Simulation summary

At the r²SCAN level, NaHfI5 in C2, #5 shows a total magnetic moment per atom of 0.00 μB/atom. According to r²SCAN, TlFe(CO3)2 in R-3, #148 has a total magnetic moment per atom of 0.00 μB/atom. At the PBE0 level, Pb2CdF6 in P-62m shows a total magnetic moment per atom of 0.00 μB/atom. According to r²SCAN, CsMn2P2 in I4/mmm, #139 has a total magnetic moment per atom of 0.00 μB/atom. According to r²SCAN, Li2AgAsSe4 in Pmn21, #31 has a total magnetic moment per atom of 0.00 μB/atom. According to GGA-PBE, silver aluminum disulfide in P3m1, #156 has a total magnetic moment per atom of 0.00 μB/atom. At the r²SCAN level, La2Pt3Zn in P63/mmc, #194 shows a total magnetic moment per atom of 0.00 μB/atom. At the GGA-PBE level, LaOsBr in P-3m1, #164 shows a total magnetic moment per atom of 0.00 μB/atom. At the r²SCANh level, SrCdAsH in R-3m, #166 shows a total magnetic moment per atom of 0.00 μB/atom. According to r²SCAN, MgTa2B4C in P63/mmc, #194 has a total magnetic moment per atom of 0.00 μB/atom. At the r²SCAN+rVV10 level, BeSiSe3 in P42/mnm, #136 shows a total magnetic moment per atom of 0.00 μB/atom. According to r²SCAN, MnFeN2 in F-43m, #216 has a total magnetic moment per atom of 0.00 μB/atom. According to r²SCAN, RbAuSe3 in C2/c, #15 has a total magnetic moment per atom of 0.00 μB/atom. At the HSEsol level, WC-type ZrS in P-6m2 shows a total magnetic moment per atom of 0.00 μB/atom. According to r²SCAN, LiAlSi2N4 in Pc, #7 has a total magnetic moment per atom of 0.00 μB/atom. At the r²SCAN level, Ba2BiAcO6 in C2/m, #12 shows a total magnetic moment per atom of 0.00 μB/atom.